DFT results

According to PBEsol, the Al2 In1 P3(11-20) surface (space group P3m1) (5.9 Å slab) has a computed band gap of 0.5 eV. According to r2SCAN, a neutral Ge vacancy defect (v_Ge) in β-Ge3N4 (supercell of 42 atoms) has a computed widest gap near the Fermi level of 0.826 eV and a computed gap between filled and empty levels of 0.677 eV. At the PBEsol level, ordered MgSn0.5Si0.5O3 (space group Cc) shows a mean electron mass of 0.38 electron masses. According to MACE-MPA-0 (machine-learned potential), the monoclinic ZnWO4(001) surface (7.5 Å slab) has a surface energy of 1.0 J/m². At the PBE level, the (11-20) surface of SiGe (space group R-3m) (9.9 Å film, hydrogen-capped) shows a surface energy relative to the bulk and H2 molecules of 0.240 J/m². According to PBE, the V2AlC MAX phase(10-10) surface (12.6 Å slab) has a mean distance to the nearest neighbour of 2.173 Å, a distance between the film's outermost nuclei of 11.61 Å and a shortest distance between two atoms of 1.950 Å. According to PBEsol, the Al1 In2 Sb3(11-20) surface (space group P3m1) (6.8 Å slab) has an electron affinity of 4.6 eV. At the HSEsol level, Hg1 Pb1 Se1 Te1 (space group P6_3mc) shows a computed smallest direct gap of 0.992 eV. At the PBEsol level, Bi substituting for Sn in SnGeSi2O8 (space group Pm) (1 in 4) shows a lattice constant a of 4.376 Å, a lattice constant b of 2.882 Å, a lattice constant c of 8.987 Å, a mean distance from the doped site to its 6 nearest neighbours of 2.146 Å and a change in volume per atom of 1.794 %. At the MACE-MPA-0+D3(BJ) (machine-learned potential) level, a two-dimensional structure of Bi2 O1 S2 (space group P4/nmm) (thickness of 2 layers) shows a cleavage energy of 0.8 J/m². At the PBE level, Sb substituting for Te (Sb_Te) in Ru1 Te1 Ti1 (space group F-43m) (1-in-8 replacement) (remark: doubtful: it includes the strain energy of another functional's geometry) shows a substitution energy of 0.4 eV. At the rigid-ion Morse (force field) level, the ordered Mg0.5Zn0.5O(010) surface (space group Cmmm) (7.9 Å slab) shows a surface energy of 2.9 J/m².